Task: estimate the PBEsol on r²SCAN+rVV10 geometries result for a free-standing (001) slab of polar orthorhombic (Pca21) Hf0.5Zr0.5O2 with 6 cation layers (polar axis c, Hf and Zr in alternate planes, 1×2 cell, with 2 × (OH⁻ added on the positive face and H⁺ added on the negative face), doped with 2 Gd for Hf and 1 O vacancy per 53 Å² cell, dopants in the middle layers) (remark: not checked against measurements; the doped film is only metastable).
Answer: E_sol vs. Gd2O3 (bixbyite, consumed) and HfO2 (monoclinic, released) 0.062 eV per Gd

Task: estimate the PBEsol on r²SCAN+rVV10 geometries result for a freestanding (-111)-oriented monoclinic ZrO2 (P21/c) thin film with a thickness of 6 cation layers (gadolinium doping in the innermost layers, 2 Gd in place of Zr plus 1 O vacancy per 44 Å², bare surfaces) (remark: not checked against measurements).
Answer: E_sol vs. Gd2O3 (bixbyite, consumed) and ZrO2 (monoclinic, released) 0.639 eV per Gd and absolute change on doping in the vacuum-level difference between the two faces 0.41 eV

Task: estimate the r²SCAN+rVV10 result for a freestanding (001)-oriented monoclinic HfO2 (P21/c) thin film with a thickness of 6 cation layers (2×1 cell, bare, doped with 2 Gd for Hf and 1 O vacancy per 53 Å² cell, dopants in the outermost cation layer) (remark: not checked against measurements; includes a lasting rearrangement of the host).
Answer: E_sol vs. Gd2O3 (bixbyite, consumed) and HfO2 (monoclinic, released) -0.376 eV per Gd and vacuum-level step change ΔΔE_vac (doped minus undoped, dopant side minus opposite side) -1.21 eV